Simulation summary

formula, symmetry, system, functional, remark, result
Al7Ru2Pt5, #65, -, r²SCAN, -, density 11.63 g/cm³; mean distance to the nearest neighbour 2.615 Å; lattice constant a 4.103 Å; lattice constant b 28.77 Å; lattice constant c 3.304 Å; mean distance from the Ru site to its 12 nearest neighbours 2.716 Å
CdNa4As2, #166, -, GGA-PBEsol, -, bulk modulus 22 GPa
FeY2C, #71, "AFM, alternating (110) planes", LDA, -, net moment 0.0 μB/atom
HgGdAsO, #129, -, r²SCAN, -, largest spin moment on one atom 6.751 μB
CuBaSeO6, #149, -, revTPSS, doubtful: it includes the strain energy of another functional's geometry, energy of formation -1.0 eV/atom
PdFe2B2, #127, -, GGA-PBEsol, -, density 8.543 g/cm³; mean distance to the nearest neighbour 2.035 Å; lattice constant a 5.608 Å; lattice constant c 2.964 Å; mean distance from the Pd site to its 4 nearest neighbours 2.257 Å
VCa2O4, #139, -, r2SCAN+SOC, -, net moment 0.1 μB/atom
C28H32CdO9, #5, P = 1.5 GPa, DD-RSH-CAM+SOC, -, calculated smallest direct gap 5.205 eV
N3Cl, #36, P = 4 GPa, rev-vdW-DF2, -, calculated band gap 1.7 eV
Pb2PdLa, #63, -, PET-OMAD-S (machine-learned potential), -, volume 27 Å³/atom
MgGeSbAs, #40, "ordered, space group C2, 58% unlike pairs", r²SCAN, -, density 4.329 g/cm³; mean distance to the nearest neighbour 2.539 Å; lattice constant a 8.750 Å; lattice constant b 8.669 Å; lattice constant c 11.88 Å
Nb7Ni, Im-3m, -, HSE, -, calculated band gap 0.0 eV